monoclinic MnO (manganese oxide) (#8) (under an applied pressure of 4 GPa) was studied in r2SCAN meta-GGA, where its longest O bond length in the first coordination shell equals 2.016 Å and its ΔV/V_0 equals -3.300 %.
Within r2SCAN meta-GGA, M'-type LuTaO4 ((010) biaxial strain, ε = -0.75%) is found to have a longest O bond length in the first coordination shell of 1.977 Å and a strain along the (010) plane normal of 0.882 %.
Within r2SCAN meta-GGA, triclinic ordered Hf0.25Zr0.75O2 (#1) ((001) biaxial strain, ε = +0.75%) is found to have a longest O bond length in the first coordination shell of 2.284 Å and a strain along the (001) plane normal of -0.505 %.
Within HSE06+D3, monoclinic C22H18N4O6S2 (#14) (+0.5% uniaxial strain parallel to [100]) is found to have a longest O bond length in the first coordination shell of 1.228 Å.
Ti8SnGeN4O2 (Imm2) (-3.6% biaxial strain in the (001) plane) was studied in r2SCAN meta-GGA, where its longest O bond length in the first coordination shell equals 2.270 Å and its strain along the (001) plane normal equals 2.984 %.
Within HSE06 hybrid DFT, R-Nb2O5 ((100) biaxial strain, ε = +1.5%) is found to have a longest O bond length in the first coordination shell of 2.157 Å.
orthorhombic WTeO6 (#65) ((100) biaxial strain, ε = +0.8%) was studied in r2SCAN meta-GGA, where its longest O bond length in the first coordination shell equals 1.922 Å and its strain along the (100) plane normal equals -0.253 %.
monoclinic Sr2CoN2O8 (#12) (under an applied pressure of 2 GPa) was studied in r2SCAN meta-GGA (remark: doubtful: the cells may be in different spin or electronic states, so their differences needn't come from the stated change), where its longest O bond length in the first coordination shell equals 1.440 Å and its ΔV/V_0 equals -3.785 %.
triclinic YCuW2O8 (yttrium copper tungsten oxide) (#2) was studied in HSE06 hybrid DFT, where its longest O bond length in the first coordination shell equals 2.418 Å.
monoclinic C5FeO5 (#15) (under an applied pressure of 2 GPa) was studied in r2SCAN+D3(BJ), where its longest O bond length in the first coordination shell equals 1.144 Å and its ΔV/V_0 equals -11.54 %.
Within HSE06 hybrid DFT, B-Ta2O5 (#15) ((001) biaxial strain, ε = +1%) is found to have a longest O bond length in the first coordination shell of 2.150 Å and a strain along the (001) plane normal of -0.769 %.
Within HSE06+D3, triclinic C2H6N10O2 (#2) ((001) biaxial strain, ε = +1%) is found to have a longest O bond length in the first coordination shell of 1.303 Å and a strain along the (001) plane normal of -0.406 %.
CuFeO2 (C2/m) (+1.2% biaxial strain in the (001) plane) was studied in DFT (PBEsol), where its longest O bond length in the first coordination shell equals 2.062 Å and its strain along the (001) plane normal equals -0.614 %.
Within r2SCAN meta-GGA, Na3Mn2BiO6 (C2) (+2.25% biaxial strain in the (001) plane) is found to have a longest O bond length in the first coordination shell of 2.023 Å and a strain along the (001) plane normal of -1.261 %.
monoclinic ZnWO4 ((010) biaxial strain, ε = -1%) was studied in HSE06 hybrid DFT, where its longest O bond length in the first coordination shell equals 2.131 Å and its strain along the (010) plane normal equals 1.119 %.
Within r2SCAN meta-GGA, triclinic ordered Ta1.5Nb0.5O5 (#1) is found to have a longest O bond length in the first coordination shell of 2.197 Å.
baddeleyite TiO2 (+2% uniaxial strain parallel to [010]) was studied in HSE06 hybrid DFT, where its longest O bond length in the first coordination shell equals 2.252 Å and its average transverse strain equals -0.578 %.
monoclinic CdCuZn2O4 (cadmium copper zinc oxide) (#10) (under an applied pressure of 12 GPa) was studied in r2SCAN meta-GGA, where its longest O bond length in the first coordination shell equals 2.300 Å and its ΔV/V_0 equals -6.253 %.
Ni3O4 (Cmmm) (+1.5% biaxial strain in the (001) plane) was studied in r2SCAN meta-GGA, where its longest O bond length in the first coordination shell equals 2.049 Å and its strain along the (001) plane normal equals -1.189 %.
monoclinic C5H10N2O6 (#4) (under an applied pressure of 6 GPa) was studied in r2SCAN+D3(BJ), where its longest O bond length in the first coordination shell equals 1.267 Å and its ΔV/V_0 equals -17.28 %.
Within HSE06+D3, C2H5O3Re (P21/c) (at 4.5 GPa) is found to have a longest O bond length in the first coordination shell of 1.703 Å and a ΔV/V_0 of -19.57 %.
Within HSE06+D3, triclinic C16H10ZnN4O2 (#2) is found to have a longest O bond length in the first coordination shell of 1.275 Å.
Within HSE06 hybrid DFT, orthorhombic La4PtO8 (lanthanum platinum oxide) (#65) (under an applied pressure of 6 GPa) is found to have a longest O bond length in the first coordination shell of 2.188 Å and a ΔV/V_0 of -4.244 %.
Within r2SCAN+D3(BJ), orthorhombic OF2 (#62) (under an applied pressure of 4 GPa) (remark: doubtful) is found to have a longest O bond length in the first coordination shell of 1.415 Å.